First-principles data

formula & system & functional & remark & result & expt. \\
\hline
ZrRu(110)/boron phosphide (110) interface & - & r²SCAN+rVV10 with HSE06 band edges & this method failed a lab check: a barrier's change between two metals on one substrate & Ec − EF at the interface 0.81 eV; EF − Ev at the interface 1.14 eV & - \\
3C-SiC(110)–platinum digermanide interface & - & r²SCAN with HSE06 band edges & this method failed its lab check & Ec − EF at the interface 0.52 eV; EF − Ev at the interface 1.70 eV & - \\
silicon(111)–ZrIr2 interface & - & r²SCAN with HSE06 band edges & this method failed its lab check & Ec − EF at the interface 0.53 eV; EF − Ev at the interface 0.59 eV & - \\
LaPd3 on AlN(0001) & - & r²SCAN with HSE06 band edges & this method failed its lab check & Ec − EF at the interface 2.73 eV; EF − Ev at the interface 2.88 eV & - \\
Nb3Rh on H-terminated diamond(001) & - & r²SCAN with HSE06 band edges & this method failed its lab check & Ec − EF at the interface 4.31 eV; EF − Ev at the interface 0.98 eV & - \\
β-Ga2O3(001)–yttrium monotelluride interface & - & r²SCAN with HSE06 band edges & this method failed its lab check & Ec − EF at the interface 0.01 eV; EF − Ev at the interface 4.18 eV & - \\
silicon(100)–molybdenum disilicide interface, with interfacial Au & - & r²SCAN with HSE06 band edges & this method failed its lab check & Ec − EF at the interface 0.85 eV; EF − Ev at the interface 0.27 eV & - \\
monolayer HfS2 on Al(111) & - & r²SCAN+rVV10 with HSE06 band edges & this method failed a lab check: a barrier's change between two contacts, against spectra & Ec − EF at the interface 0.29 eV; EF − Ev at the interface 1.763 eV & - \\
dinickel germanide (100)/zirconium triselenide (001) interface & - & r²SCAN+rVV10 with HSE06 band edges & this method failed a lab check: a barrier's change between two metals on one substrate & Ec − EF at the interface 0.20 eV; EF − Ev at the interface 0.75 eV & - \\
interstitial H at the Ag(110)/GaAs(110) interface & 2.2×10¹⁴ per cm² & r²SCAN & another sort of site lies lower; an idealized interface; this method failed its lab check on Si and Ge & electron Schottky barrier height 0.68 eV; φB,p 0.28 eV & - \\
WSi2N4 monolayer/AuIn2(111) interface & - & r²SCAN+rVV10 with HSE06 band edges & this method failed a lab check: a barrier's change between two contacts, against spectra & Ec − EF at the interface 0.862 eV; EF − Ev at the interface 1.832 eV & - \\
hafnium(0001)/sodium fluoride (001) interface & - & r²SCAN+rVV10 with HSE06 band edges & - & Ec − EF at the interface 2.30 eV & - \\
phosphorus replacing silicon at the interface between IrSi(001) and Si(111) & 1.3×10¹⁴ per cm² & r²SCAN & an idealized interface; this method failed its lab check & electron Schottky barrier height 0.12 eV; φB,p 0.66 eV & - \\
aluminum arsenide (110)–zirconium disilicide interface & - & r²SCAN with HSE06 band edges & this method failed a lab check: a barrier's change between two contacts on one III–V crystal; this method failed a lab check: a barrier's change between two nitrides or other such compounds on Si or Ge & Ec − EF at the interface 0.83 eV; EF − Ev at the interface 1.17 eV & - \\
rhodium(111)/silica(100) [I-42d] interface & - & r²SCAN+rVV10 with HSE06 band edges & this method failed a lab check: a barrier's change between two metals on one substrate & Ec − EF at the interface 3.79 eV; EF − Ev at the interface 4.03 eV & - \\
Au(111) on HfO2(100) (polar orthorhombic hafnia structure) & - & r²SCAN+rVV10 with HSE06 band edges & - & Ec − EF at the interface 2.28 eV & Au on HfO2: Schottky barrier for electrons 3.7 eV (ALD film on (100) Si, internal photoemission) \\
zinc oxide (000-1)–tantalum disulfide interface & - & r²SCAN with HSE06 band edges & this method failed its lab check & Ec − EF at the interface 0.71 eV; EF − Ev at the interface 1.79 eV & - \\
zinc selenide (001)–CoGa3 interface & - & r²SCAN with HSE06 band edges & this method failed its lab check & Ec − EF at the interface 0.79 eV; EF − Ev at the interface 1.50 eV & - \\
cadmium telluride (110)–Ca3Au interface & - & r²SCAN with HSE06 band edges & this method failed its lab check & Ec − EF at the interface -0.29 eV; EF − Ev at the interface 1.53 eV & - \\
silver(111)/Pb-terminated lead titanate (100) interface & - & r²SCAN+rVV10 with HSE06 band edges & - & Ec − EF at the interface 1.45 eV & - \\
K(110) on Mg-ended KMgF3(001) (cubic perovskite structure) & - & r²SCAN+rVV10 with HSE06 band edges & - & Ec − EF at the interface 1.79 eV & - \\
manganese aluminum (201)/tantalum(V) nitride (001) interface & - & r²SCAN+rVV10 with HSE06 band edges & this method failed a lab check: a barrier's change between two metals on one substrate & Ec − EF at the interface 0.16 eV; EF − Ev at the interface 2.08 eV & - \\
copper(001)/β-gallia-structured gallium oxide (010) interface & - & r²SCAN+rVV10 with HSE06 band edges & - & Ec − EF at the interface 1.26 eV & Cu on Ga2O3 (β): Schottky barrier for electrons 0.98 eV (6e+16 carriers per cm³, n-type, plain Schottky diode, ideality factor 1.05, I-V) \\
YRh2(110)/iron monosilicide (110) interface & - & r²SCAN+rVV10 with HSE06 band edges & this method failed a lab check: a barrier's change between two metals on one substrate & Ec − EF at the interface 0.78 eV; EF − Ev at the interface 0.68 eV & - \\